Calculated properties

DFT-r2SCAN predicts that orthorhombic TiW in Cmmm has a magnetic moment per atom of 0.00 μB/atom.

DFT-r2SCAN predicts that Ta₂GaC MAX phase has a magnetic moment per atom of 0.00 μB/atom.

DFT-r2SCAN gives trigonal Ti₂NbC₂N in P-3m1 a magnetic moment per atom of 0.00 μB/atom.

DFT-HSE06 gives orthorhombic plumbic oxide in Pnma a magnetic moment per atom of 0.00 μB/atom.

DFT-r2SCAN gives hexagonal Pt₂Au in P6₃/mmc a magnetic moment per atom of 0.00 μB/atom.

DFT-r2SCAN gives orthorhombic MoRu₆Al₅ in Immm a magnetic moment per atom of 0.00 μB/atom.

DFT-HSE06 predicts that monoclinic ZrNbO₃N in P2₁/c has a magnetic moment per atom of 0.00 μB/atom.

DFT (LDA) predicts that trigonal ErMg₂Hg₃ in P-3m1 (remark: 4f moments left out) has a magnetic moment per atom of 0.00 μB/atom.

DFT-r2SCAN predicts that rhombohedral CaHf₆TiCo₆PtSb₇As in R3m has a magnetic moment per atom of 0.00 μB/atom.

DFT-r2SCAN predicts that cubic Ba₃LaV₂Mo₂O₁₂ in Pn-3m has a magnetic moment per atom of 0.00 μB/atom.

DFT-r2SCAN gives trigonal Sr₂CaTi₃Pd₆Sb₆ in P-3m1 (remark: the magnetic order is undecided) a magnetic moment per atom of 0.19 μB/atom.

DFT-r2SCAN predicts that cubic Sc₂₀Zr₇N₂₆ in Fm-3m has a magnetic moment per atom of 0.00 μB/atom.

DFT-r2SCAN gives SrLaVMoO6 in P21 a magnetic moment per atom of 0.00 μB/atom.

r2SCAN+U gives trigonal Mg₂MnF₆ in P-31m (remark: the magnetic order is undecided) a magnetic moment per atom of 0.00 μB/atom.

DFT-r2SCAN predicts that trigonal CrTiNbO₆ in P312 has a magnetic moment per atom of 0.00 μB/atom.

DFT-HSE06 gives triclinic GeSb₄SiO₇(BO₃)₂ in P1 a magnetic moment per atom of 0.00 μB/atom.

DFT-r2SCAN predicts that tetragonal Nb₂Mo₂C₃ in I4/mmm has a magnetic moment per atom of 0.00 μB/atom.

DFT-r2SCAN predicts that tetragonal PdBe₄ in I4/m has a magnetic moment per atom of 0.00 μB/atom.

DFT-r2SCAN predicts that Pb4MgSeS4 in I4/m has a magnetic moment per atom of 0.00 μB/atom.

DFT-r2SCAN gives tetragonal BaCd₄Al₂ in I4/mmm a magnetic moment per atom of 0.00 μB/atom.

r2SCAN+U+rVV10 gives monoclinic Cs₂MnZrNb₂O₆F₆ in C2/m a magnetic moment per atom of 0.00 μB/atom.

r2SCAN+rVV10 gives orthorhombic Cs₂Cd₃Te₄ in Ibam a magnetic moment per atom of 0.00 μB/atom.

r2SCAN+U predicts that MgMo2O5 in Cmcm has a magnetic moment per atom of 0.00 μB/atom.

DFT-r2SCAN gives rhombohedral In₂TaSe₂ in R3m a magnetic moment per atom of 0.00 μB/atom.